1. 4H-SiC, C vacancy neighboring a substitutional F impurity at the C site, 4H polytype, charge -1, on the C site with 4 Si at 1.89 Å, atom: C with 4 Si at 1.85 to 2.20 Å, 2.8 Å from the defect: r2SCAN ΔSCF (remark: such values missed their lab check) C 1s core-level shift relative to the same site in the perfect crystal -0.86 eV, C 1s core-level shift with respect to the site-averaged pristine bulk value -0.89 eV, initial-state component of the carbon 1s XPS chemical shift, referenced to the same crystallographic site in the defect-free host -0.51 eV, ΔEB(C 1s) due to final-state effects (vs. the same site in the pristine host) -0.35 eV
2. clean Si(100)-p(2×2) surface with asymmetric dimers, C atom (bonded to 3 H and C; one of 2 alike) of intact adsorbed iPrOH, coverage 0.85 per nm²: HSE06 ΔSCF on r2SCAN+rVV10 geometries (remark: not checked against measurements) core-level C 1s binding-energy shift (relative to C bonded to 3 H and C in gaseous iPrOH) -0.03 eV
3. clean Ru(0001) surface, C atom (bonded to F and 2 C, and to Ru of the surface; C-F 1.38 Å, C-C 1.47 to 1.50 Å, C-surface Ru 2.15 Å) of intact adsorbed hexafluorobutadiene, coverage 0.99 per nm²: RPBE ΔSCF on r2SCAN+rVV10 geometries (remark: not checked against measurements) core-level C 1s binding-energy shift (relative to C bonded to 2 C and F in gaseous C4F6, after adding the adsorbate-free surface's work function) -3.47 eV
4. bare TiSi2 (001) substrate (C54 phase), C atom (bonded to H, O and 2 C) of intact adsorbed iPrOH, coverage 0.64 per nm²: RPBE ΔSCF on r2SCAN+rVV10 geometries (remark: not checked against measurements; the thin slab distorts; the surface is metastable, as it has a lower form) core-level C 1s binding-energy shift (relative to C bonded to H, O and 2 C in gaseous iPrOH, after adding the adsorbate-free surface's work function) -1.05 eV
5. amorphous Al2O3 with 7.2 OH per nm², C atom (in a molecule with no bond to the surface; bonded to H, N and C; one of 2 alike) of intact adsorbed pyrrole, coverage 0.90 per nm²: PBEsol ΔSCF on r2SCAN+rVV10 geometries (remark: not checked against measurements; one small patch, and a learned potential made the glass; the surface is metastable, as it has a lower form; a bond of the surface opens) core-level C 1s binding-energy shift (relative to C bonded to H, N and C in gaseous pyrrole) -1.08 eV
6. clean surface of InGaZnO4 in the amorphous phase, C atom (bonded to 3 H and In; C-In 2.18 Å) of intact adsorbed (3-dimethylaminopropyl)dimethylindium, coverage 0.86 per nm²: r2SCAN ΔSCF on r2SCAN+rVV10 geometries (remark: not checked against measurements; one small patch, and a learned potential made the glass; partly dissociated, with a bond stretched by over 18%; at best metastable, as a reacted form is lower) core-level C 1s binding-energy shift (relative to C bonded to 3 H and In in gaseous InMe2(dmp)) 1.54 eV, initial-state part of the C 1s shift (relative to C bonded to 3 H and In in gaseous InMe2(dmp)) 2.73 eV, final-state (screening) part of the C 1s shift (relative to C bonded to 3 H and In in gaseous InMe2(dmp)) -1.19 eV
7. α-cristobalite SiO2(101) with 4.9 single silanols per nm², C atom (in C4H10AlO4; bonded to 3 H and C; one of 2 alike) of the adsorbed product of the step O-AlMe(OiPr)* + O3 → O-Al(OiPr)(OOOMe)* (earlier: AlMe2(OiPr) monomer binds at O-H and loses Me as CH4), coverage 0.61 per nm²: r2SCAN ΔSCF on r2SCAN+rVV10 geometries (remark: not checked against measurements; the product may have lower forms) C 1s CLS (zero at C attached to 3 H and C in gas-phase Me2AlOiPr) -0.25 eV, initial-state part of the C 1s shift (relative to C bonded to 3 H and C in gaseous AlMe2(OiPr)) 0.44 eV, final-state (screening) part of the C 1s shift (relative to C bonded to 3 H and C in gaseous AlMe2(OiPr)) -0.69 eV
8. clean Mo(110) surface, C atom (bonded to O and Mo; one of 3 alike) of intact adsorbed Mo(CO)6, coverage 0.89 per nm²: PBEsol ΔSCF on r2SCAN+rVV10 geometries (remark: not checked against measurements; partly dissociated, with a bond stretched by over 18%) chemical shift ΔEb of the C 1s photoelectron line after adding the work function of the surface without adsorbates, taking C attached to O and Mo in gas-phase Mo hexacarbonyl as zero -2.61 eV
9. amorphous HfO2 surface at a coverage of 6.7 OH per nm², C atom (bonded to 3 H and C; one of 3 alike) of intact adsorbed AlEt3, coverage 0.84 per nm²: r2SCAN ΔSCF on r2SCAN+rVV10 geometries (remark: not checked against measurements; one small patch, and a learned potential made the glass) C 1s XPS chemical shift vs. C bonded to 3 H and one C in gaseous triethylaluminium -1.63 eV, initial-state part of the C 1s shift (relative to C bonded to 3 H and C in gaseous AlEt3) -0.58 eV, final-state (screening) part of the C 1s shift (relative to C bonded to 3 H and C in gaseous AlEt3) -1.05 eV
10. clean Si-Co-Si trilayer-terminated CoSi2(111), C atom (bonded to 3 H and N; one of 2 alike) of intact adsorbed SiMe3(NMe2), coverage 0.91 per nm²: RPBE ΔSCF on r2SCAN+rVV10 geometries (remark: not checked against measurements) C 1s core-level shift vs. C bound to 3 H and N in gas-phase DMATMS after adding the work function of the adsorbate-free surface -0.42 eV
11. surface-hydroxylated m-ZrO2(-111) (4.5 OH_br/nm²), C atom (bonded to H, O and 2 C) of intact adsorbed iPrOH, coverage 0.75 per nm²: r2SCAN ΔSCF on r2SCAN+rVV10 geometries (remark: not checked against measurements; a bond of the surface opens) core-level C 1s binding-energy shift (relative to C bonded to H, O and 2 C in gaseous iPrOH) -0.89 eV, initial-state part of the C 1s shift (relative to C bonded to H, O and 2 C in gaseous iPrOH) 0.58 eV, final-state (screening) part of the C 1s shift (relative to C bonded to H, O and 2 C in gaseous iPrOH) -1.47 eV
12. H-terminated Si0.5Ge0.5(100)-(2×1) (one H per dimer atom), C atom (in C12H15Ru; bonded to H and 2 C; one of 3 alike) of reacted (benzene)(1,3-cyclohexadiene)ruthenium (turned into C12H15Ru (with H from the slab, on Si)), coverage 0.82 per nm²: PBEsol ΔSCF on r2SCAN+rVV10 geometries (remark: not checked against measurements; one random arrangement of the alloy; other products may be lower; less sure, as electrons probably drifted into a level that the hole pulls down) core-level C 1s binding-energy shift (relative to C bonded to H, 2 C and Ru in gaseous Ru(C6H6)(chd), 1.41, 1.42 and 2.24 Å from its heavy neighbours) -0.93 eV
13. pristine GaAs (110) facet, C atom (bonded to 2 H, O and C) of intact adsorbed EtOH, coverage 0.74 per nm²: r2SCAN ΔSCF on r2SCAN+rVV10 geometries (remark: not checked against measurements; less sure, as electrons probably drifted into a level that the hole pulls down) core-level C 1s binding-energy shift (relative to C bonded to 2 H, O and C in gaseous EtOH) -0.39 eV, final-state (screening) part of the C 1s shift (relative to C bonded to 2 H, O and C in gaseous EtOH) -1.81 eV